DFT results

Compound  Space group  System  Theory  Remark  Result
ScGe<sub>2</sub>(100) slab  Cmcm, No. 63  7.7 Å thin film  HSE06 hybrid DFT  -  DOS within ~0.2 eV of E<sub>F</sub> 0.442 states/eV per atom
BaPt<sub>4</sub>Si<sub>4</sub>  -  slab cut parallel to the (100) plane, around 13 Å in thickness, indices relative to the ordered structure's axes, outermost Pt exchanged for Ir  DFT-LDA  doubtful  DOS within ~0.2 eV of E<sub>F</sub> 0.325 states/eV per atom
TiFe<sub>2</sub>Co<sub>5</sub>(100) slab  I4/mmm, No. 139  3.9 Å thin film  r2SCAN meta-GGA  doubtful  DOS within ~0.2 eV of E<sub>F</sub> 0.685 states/eV per atom; spin polarization near the Fermi level -51.41 %; maximum local spin moment 3.137 μB
TaSiP  -  slab cut parallel to the (100) plane, around 8 Å in thickness, indices relative to the ordered structure's axes, outermost Ta exchanged for V  HSE06 hybrid DFT  -  DOS within ~0.2 eV of E<sub>F</sub> 0.240 states/eV per atom; spin polarization near the Fermi level -45.63 %; maximum local spin moment 1.489 μB
Sn3Sb2Se6  P-31m  (10-10) surface, 12.1 Å film  r2SCAN meta-GGA  doubtful: the cell's symmetry or starting geometry may have kept it from a lower structure  DOS within ~0.2 eV of E<sub>F</sub> 0.180 states/eV per atom
TaPdZn<sub>2</sub>(110) slab  P4/mmm, No. 123  8.1 Å thin film  HSE06 hybrid DFT  -  DOS within ~0.2 eV of E<sub>F</sub> 0.461 states/eV per atom
Hf2ZrIn3  Cmmm  -  SOGGA  -  DOS within ~0.2 eV of E<sub>F</sub> 0.673 states/eV per atom
CoPt<sub>3</sub>(11-20) slab  R-3m, No. 166  13.6 Å thin film  DFT (PBEsol)  -  DOS within ~0.2 eV of E<sub>F</sub> 1.234 states/eV per atom; spin polarization near the Fermi level -18.83 %; maximum local spin moment 2.135 μB
Ti<sub>2</sub>ZnN(001) slab  Cmcm, No. 63  8.3 Å thin film  DFT (PBEsol)  -  DOS within ~0.2 eV of E<sub>F</sub> 0.722 states/eV per atom
ordered BaPd<sub>3</sub>Ga<sub>0.5</sub>Al<sub>0.5</sub>(11-20) slab  R-3, No. 148  13.3 Å thin film  r2SCAN meta-GGA  -  DOS within ~0.2 eV of E<sub>F</sub> 0.394 states/eV per atom
Y<sub>3</sub>Au<sub>2</sub>Zn(110) slab  P4/mmm, No. 123  12.6 Å thin film  r2SCAN+SOC  -  DOS within ~0.2 eV of E<sub>F</sub> 0.701 states/eV per atom
SrRh2B2  Fddd  -  r2SCAN meta-GGA  -  DOS within ~0.2 eV of E<sub>F</sub> 0.181 states/eV per atom
NbS<sub>2</sub>  R3m, No. 160  nanosheet, 2 monolayers  TM  -  DOS within ~0.2 eV of E<sub>F</sub> 0.626 states/eV per atom
Ta4Rh  -  (110) film, about 10 Å thick ({310} on the underlying cubic axes), with Ti for the outermost Ta  TASK  -  DOS within ~0.2 eV of E<sub>F</sub> 0.920 states/eV per atom
NbWMo<sub>4</sub>(100) slab  Cmm2, No. 35  9.5 Å thin film  MVS  -  DOS within ~0.2 eV of E<sub>F</sub> 0.788 states/eV per atom
CTa2  -  (11-20) film, about 8 Å thick, with Cr for the outermost Ta  DFT-LDA  -  DOS within ~0.2 eV of E<sub>F</sub> 0.751 states/eV per atom; spin polarization near the Fermi level -5.69 %; maximum local spin moment 1.176 μB